DFT results

## Si, C-Pt pair (C_Si–Pt_Si), charge -1, spin 1/2, about Cs symmetry, nucleus: Si with 3 Si at 2.37 Å and 1 Pt at 2.40 Å, 2.4 Å from the atom with the most spin
HSE06 results
net spin on the atom (in its Voronoi cell): 0.193 electrons
net s spin on the atom (in its PAW sphere): 0.023 electrons
net p spin on the atom (in its PAW sphere): 0.062 electrons